{"compound": "PbPd6Sb", "space_group": "P4/mmm, No. 123", "method": "DFT-r2SCAN", "formation enthalpy [eV per atom]": -0.34}
{"compound": "Y3ScIn4", "space_group": "Im-3m", "method": "DFT-r2SCAN", "formation enthalpy [eV per atom]": -0.58}
{"compound": "MnPd8", "space_group": "I4/mmm", "system": "spins ferromagnetic", "method": "r2SCAN-L", "remark": "doubtful: it includes the strain energy of another functional's geometry", "formation enthalpy [eV per atom]": -0.12}
{"compound": "Ru2YGeP", "space_group": "I4mm, No. 107", "method": "OFR2", "remark": "doubtful: it includes the strain energy of another functional's geometry", "formation enthalpy [eV per atom]": -0.90}
{"compound": "MoMgN2", "space_group": "R-3m, No. 166", "method": "RPA@r2SCAN", "formation enthalpy [eV per atom]": -0.70}
{"compound": "ordered Hf0.5Zr0.5Sb0.5P0.5", "space_group": "P-6m2, No. 187", "method": "DFT-PBEsol", "formation enthalpy [eV per atom]": -1.15}
{"compound": "GaCo2YCa", "space_group": "Imm2, No. 44", "method": "TM", "formation enthalpy [eV per atom]": -0.16}
{"compound": "AgTaF6", "space_group": "P42/mcm", "method": "DFT-HSE06", "formation enthalpy [eV per atom]": -2.89}